Computed values

Task: estimate the GGA-PBEsol result for Co₇Pt [Fmm2].
Answer: ΔHf -0.02 eV/atom

Task: estimate the rVV10 result for fcc xenon [Fm3̄m].
Answer: electron band mass 0.35 m_e

Q: What does GGA-PBEsol give for Ca₄RuO₆ [R3̄c] ([0001] axis strained uniaxially by -0.8%)?
A: The density of states within about 0.4 eV of the Fermi energy is 0.284 states/eV per atom, the spin polarisation of the electronic states near the Fermi level is -74.79 %, the maximum site-projected spin moment is 1.347 μB, the E_strain is 0.546 meV atom⁻¹ and the uniaxial tensile stress (negative in compression) is -1.719 GPa.

Q: What does SOGGA give for Ta3Mn7FeAl [P3m1]?
A: The volume is 12.3 A^3/atom.

Task: estimate the DD-RSH-CAM result for SnGeO2 [Pc].
Answer: E_onset (α = 10 μm⁻¹) 3.927 eV, spectral reflectance at 589 nm 17.54 %, 589 nm refractive index 2.441, extinction coefficient κ (λ = 589 nm) 0.000, 193 nm refractive index 1.737 and extinction coefficient κ (λ = 193 nm) 1.218

Q: What does GGA-PBEsol give for Co₂Ag₂Rh₃ [Cm]?
A: The density ρ is 11.17 g/cm3, the mean distance to the closest neighbouring atom is 2.524 Å, the lattice parameter a is 9.190 Å, the unit-cell edge length b is 2.688 Å, the lattice parameter c is 7.734 Å and the conventional unit-cell parameter β is 91.97 degrees.

Task: estimate the GGA-PBEsol result for U₄ReOsAl₆ [P3̄m1] (+4.5% axial strain along [0001] at fixed cross-section).
Answer: mean distance to the closest neighbouring atom 2.776 Å, shortest bond length from Os to its first coordination sphere 2.776 Å and longest Os bond length in the first coordination shell 3.036 Å

Q: What does GGA-PBEsol give for Ba₂RuZnO₆ [I4/mmm] (in the unit cell of Sr₂RuZnO₆)?
A: The density of states within about 0.2 eV of the Fermi energy is 0.519 states/eV per atom, the spin polarisation of the electronic states near the Fermi level is 78.88 %, the G_VRH is 81.53 GPa, the Young's modulus (Voigt–Reuss–Hill average) is 214.2 GPa, the maximum site-projected spin moment is 0.973 μB and the isotropic Poisson ratio (VRH) is 0.314.

Q: What does GGA-PBEsol give for CsK2Cr3Te6 [C2/m] (spins ferromagnetic)?
A: The maximum site-projected spin moment is 2.870 μB.

Q: What does CHGNet 0.3.0+D3(BJ) (machine-learned potential) give for selenious anhydride (SeO₂) [P2₁2₁2₁] (+3.6% [100]/[001] shear strain)?
A: The E_strain is 0.845 meV atom⁻¹ and the shear stress is 0.577 GPa.

Q: What does PBEsol+DMFT give for RuIn₂ [P4/mmm]?
A: The maximum dynamically screened moment of a d shell in the paramagnetic state is 0.093 μB, the largest instantaneous d-electron local moment is 1.454 μB and the effective mass enhancement is 1.138.

Q: What does GGA-PBEsol give for Ag₂Li₂RhO₄ [C2/m]?
A: The average of the 8 shortest interatomic distances from the Ag site is 2.619 Å.

Q: What does GW (G0W0 from HSE06) give for AuNCO [Pm]?
A: The calculated energy gap is 1.73 eV.

Task: estimate the mTASK result for LiCd2GaTe4 [I-42m].
Answer: calculated energy gap 2.66 eV

Task: estimate the HSEsol result for AlMo [C2/m].
Answer: calculated energy gap 0.00 eV

Q: What does PET-OMat-S (machine-learned potential) give for ordered ScTe₀.₅S₀.₅ [R3m]?
A: The C44 is 58.98 GPa, the isotropic Poisson ratio (VRH) is 0.249, the longitudinal sound speed in the polycrystalline material is 5.463 km s⁻¹, the polycrystalline transverse sound velocity is 3.159 km s⁻¹ and the θD from the mean sound velocity is 376.6 K.